Simulation summary

Within DFT-r2SCAN, CaVO(AsO₄) (space group P2₁, monoclinic) is found to have a density ρ of 4.15 g cm⁻³, an E_compound − E_competing phases of 111 meV atom⁻¹ and a cohesive energy per atom of 5.34 eV/atom.

KHg (space group Pm3̄m, cubic) was studied in r²SCAN+rVV10, where its density ρ equals 5.74 g cm⁻³, its E_compound − E_competing phases equals 65 meV atom⁻¹, its cohesive energy per atom equals 1.01 eV/atom and its DOS at the Fermi level equals 0.87 per eV per atom. In the lab, KHg (KHg type, triclinic, P-1) shows a density of 5.41 g/cm³ (X-ray density, calculated from measured cell).

Within DFT-r2SCAN, Mg₂Ta₃In₃Bi₇ (space group P4/nmm, tetragonal) is found to have a density ρ of 9.16 g cm⁻³, an E_compound − E_competing phases of 92 meV atom⁻¹, a cohesive energy per atom of 3.38 eV/atom and a DOS at the Fermi level of 0.41 per eV per atom.

Within DFT-r2SCAN, CaN4 (space group I4/mmm) is found to have a density ρ of 2.37 g cm⁻³, an E_compound − E_competing phases of 65 meV atom⁻¹, a cohesive energy per atom of 4.58 eV/atom and a DOS at the Fermi level of 0.61 per eV per atom.

Within DFT-r2SCAN, stannite Cu₂MgSnS₄ is found to have a density ρ of 4.01 g cm⁻³, an E_compound − E_competing phases of 19 meV atom⁻¹ and a cohesive energy per atom of 3.80 eV/atom.

Within DFT-r2SCAN, KNaSnSi₃As₆ (space group C2/c, monoclinic) is found to have a density ρ of 3.80 g cm⁻³, an E_compound − E_competing phases of 14 meV atom⁻¹ and a cohesive energy per atom of 3.34 eV/atom.

Within DFT-r2SCAN, ReRuB₂ (space group P6̄m2, hexagonal) is found to have a density ρ of 12.42 g cm⁻³, an E_compound − E_competing phases of 69 meV atom⁻¹, a cohesive energy per atom of 6.80 eV/atom and a DOS at the Fermi level of 0.42 per eV per atom.

Within DFT-r2SCAN, NaCd2InS4 (space group I-42m) is found to have a density ρ of 3.92 g cm⁻³, an E_compound − E_competing phases of 31 meV atom⁻¹ and a cohesive energy per atom of 3.11 eV/atom.

Within DFT-r2SCAN, Ta₂C (space group Pnnm, orthorhombic) is found to have a density ρ of 15.02 g cm⁻³, an E_compound − E_competing phases of 44 meV atom⁻¹, a cohesive energy per atom of 8.50 eV/atom and a DOS at the Fermi level of 0.23 per eV per atom. Experimentally, Ta2C (hexagonal) has a density of 15.1 g/cm³ (298 K) and a cohesive energy of 8.58 eV per atom (atomization energy from thermochemical data at 298 K).

Within r²SCAN+rVV10, Nb₂O₃F₃ (space group I2₁3, cubic) is found to have a density ρ of 3.89 g cm⁻³, an E_compound − E_competing phases of -16 meV atom⁻¹, a cohesive energy per atom of 6.24 eV/atom and a DOS at the Fermi level of 0.20 per eV per atom.

Within r²SCAN+D4, GeSe (space group R3̄m, rhombohedral) is found to have a density ρ of 5.25 g cm⁻³ and an E_compound − E_competing phases of -7 meV atom⁻¹. Measurements on GeSe (orthorhombic, Pnma) find a density of 5.52 g/cm³.

Within r²SCAN+rVV10, Cd4Te3Se (space group P-43m) is found to have a density ρ of 5.74 g cm⁻³, an E_compound − E_competing phases of 11 meV atom⁻¹ and a cohesive energy per atom of 2.50 eV/atom.

Within DFT-r2SCAN, ErGa₆ (space group P4/nbm, tetragonal) is found to have a density ρ of 7.46 g cm⁻³, an E_compound − E_competing phases of -6 meV atom⁻¹ and a DOS at the Fermi level of 0.14 per eV per atom.

Within r²SCAN+rVV10, CsSbP2S6 (space group P3) is found to have a density ρ of 2.75 g cm⁻³, an E_compound − E_competing phases of 44 meV atom⁻¹ and a cohesive energy per atom of 3.47 eV/atom.

YTh₃N₅ (space group Cmcm, orthorhombic) was studied in DFT-PBEsol, where its density ρ equals 9.74 g cm⁻³ and its E_compound − E_competing phases equals 82 meV atom⁻¹.

NdPO4 (space group I41/amd) was studied in r²SCAN+rVV10, where its density ρ equals 5.10 g cm⁻³ and its E_compound − E_competing phases equals 29 meV atom⁻¹. Experimentally, NdPO4 (monazite, P21/c) has a density of 5.43 g/cm³ (natural mineral, calculated from cell).

Na₂NiSi₁₇ (space group Imma, orthorhombic) was studied in DFT-HSE06, where its density ρ equals 2.45 g cm⁻³ and its E_compound − E_competing phases equals 43 meV atom⁻¹.

Within DFT-r2SCAN, SiO₂ (space group C2/m, monoclinic) is found to have a density ρ of 2.66 g cm⁻³, an E_compound − E_competing phases of 311 meV atom⁻¹ and a cohesive energy per atom of 6.16 eV/atom. Experimentally, SiO2 (hexagonal) has a density of 2650 kg/m³ (298 K). Experimentally, SiO2 (phase not stated) has a cohesive energy of 6.43 eV per atom (heats of formation).

Within DFT-r2SCAN, CaLa(O2)2F (space group P1) is found to have a density ρ of 4.73 g cm⁻³, an E_compound − E_competing phases of 116 meV atom⁻¹ and a cohesive energy per atom of 5.21 eV/atom.

Within DFT-r2SCAN, Sc4Mo5C9 (space group P-6m2) is found to have a density ρ of 6.44 g cm⁻³, an E_compound − E_competing phases of 13 meV atom⁻¹, a cohesive energy per atom of 6.68 eV/atom and a DOS at the Fermi level of 0.58 per eV per atom.

CaMgSn₂O₆ (space group R3, rhombohedral) was studied in DFT-r2SCAN, where its density ρ equals 5.40 g cm⁻³, its E_compound − E_competing phases equals 25 meV atom⁻¹ and its cohesive energy per atom equals 5.12 eV/atom.

Within DFT-r2SCAN, Tm₁₀AsS₁₁ (space group C2/m, monoclinic) is found to have a density ρ of 7.22 g cm⁻³, an E_compound − E_competing phases of 37 meV atom⁻¹ and a DOS at the Fermi level of 0.27 per eV per atom.

Within DFT-r2SCAN, BaCaAu₄ (space group P6/mmm, hexagonal) is found to have a density ρ of 10.51 g cm⁻³, an E_compound − E_competing phases of -2 meV atom⁻¹, a cohesive energy per atom of 3.76 eV/atom and a DOS at the Fermi level of 0.28 per eV per atom.

Within r²SCAN+U, Pb₃Mg₂GeV₂O₁₂ (space group I4₁/acd, tetragonal) is found to have a density ρ of 6.51 g cm⁻³ and an E_compound − E_competing phases of 15 meV atom⁻¹.